r2SCAN+rVV10 predicts that C6H4BrCu2N5 [Cc] has a formation energy of 0.1 eV/atom.

r²SCAN predicts that NiRuZnGe [Pmmm] has a formation energy of -0.2 eV/atom.

r²SCAN gives CaAg₂CuF₆ [P2₁/c] a formation energy of -2.2 eV/atom.

r²SCAN predicts that SrGaAl₃ [I4mm] has a formation energy of -0.4 eV/atom.